Computed values

When a sheet of HfZrS3Se [C2/m] (2 layers) is calculated with HSE06+D3, the E_vac − E_CBM is 5.06 eV. We ran HSEsol on KCaSbI6(11-20) surface [P312] (t_film = 15.7 Å) and found that its E_vac − E_CBM is 3.85 eV. We ran DFT-PBEsol on the (100) surface of α-V2O5 [Pmmn] (8.8 Å film) and found that its E_vac − E_CBM is 5.74 eV. Experimentally, V2O5 (Pmmn) has an electron affinity of 6.46 eV. When a free-standing 2D crystal of ScOI (scandium oxyiodide) is calculated with DFT-PBEsol, the E_vac − E_CBM is 3.74 eV. When a free-standing 2D crystal of ordered W0.4Mo0.6Se2 [Cm] (N = 2 layers) is calculated with DFT (LDA) (remark: doubtful), the E_vac − E_CBM is 4.08 eV. We ran DFT-HSE06 on the (100) facet of RbCaCl3 (rubidium calcium chloride) [I4/mcm] (t_film = 14.7 Å) and found that its E_vac − E_CBM is 1.84 eV. When a free-standing 2D crystal of AgAuCl4 (silver tetrachloroaurate) [C2/c] (N = 2 layers) is calculated with DFT-r2SCAN, the E_vac − E_CBM is 5.93 eV. We ran HISS on the (100) surface of CsRb2MgBr5 [Immm] (10.5 Å film) and found that its E_vac − E_CBM is 1.48 eV. When BPSe4(100) surface [I-4] (t_film = 5.6 Å) is calculated with TM, the E_vac − E_CBM is 4.09 eV. We ran HISS on a free-standing 2D crystal of IrSF [P3m1] (N = 4 layers) (remark: doubtful) and found that its E_vac − E_CBM is 3.61 eV. When a free-standing 2D crystal of ordered GaSe0.5S0.5 [R3m] (1-layer) is calculated with rev-vdW-DF2 (remark: doubtful), the E_vac − E_CBM is 4.21 eV. When a free-standing 2D crystal of ordered Sn0.5Ge0.5Te [Pmc2_1] (N = 3 layers) is calculated with DFT-r2SCAN (remark: doubtful), the E_vac − E_CBM is 3.40 eV. When In4GaAs4Sb(010) surface [Cm] (t_film = 4.3 Å) is calculated with DFT (LDA), the E_vac − E_CBM is 3.68 eV. When a free-standing 2D crystal of ScSCl [Pmmn] (N = 3 layers) is calculated with HSE06+D3, the E_vac − E_CBM is 4.22 eV. We ran DFT-PBEsol on the (100) facet of Li2SnO3 (lithium stannate) [Cmc2_1] (t_film = 10.1 Å) and found that its E_vac − E_CBM is 3.87 eV. When the (11-20) surface of TlTaF6 [R-3m] (11.6 Å film) is calculated with DFT-HSE06, the E_vac − E_CBM is 3.31 eV. When YAgSSe(10-11) surface [R-3m] (t_film = 11.2 Å) is calculated with DFT-PBEsol, the E_vac − E_CBM is 3.85 eV. When the (11-20) facet of radium calcium arsenide RaCa2As2 [P-3m1] (t_film = 4.9 Å) is calculated with MS0, the E_vac − E_CBM is 2.07 eV. When a free-standing 2D crystal of AlB2N3 [P6_3/mcm] (N = 5 layers) is calculated with DFT (LDA), the E_vac − E_CBM is 2.51 eV. When Ag2SnSSe2(010) surface [Cmc2_1] (t_film = 10.9 Å) is calculated with DFT-r2SCAN, the E_vac − E_CBM is 4.79 eV. We ran DFT (LDA) on the (010) surface of Mg3Zn3S5Se [Cm] (11.8 Å film) and found that its E_vac − E_CBM is 3.75 eV. When the (110) surface of Cs2ScAgF6 [Fm-3m] (9.5 Å film) is calculated with DFT-r2SCAN, the E_vac − E_CBM is 3.05 eV. We ran DFT-HSE06 on a free-standing 2D crystal of BiSF (remark: doubtful) and found that its E_vac − E_CBM is 4.81 eV. When Pb4O2SBr2(010) surface [C2/m] (t_film = 6.1 Å) is calculated with DFT-r2SCAN, the E_vac − E_CBM is 3.39 eV.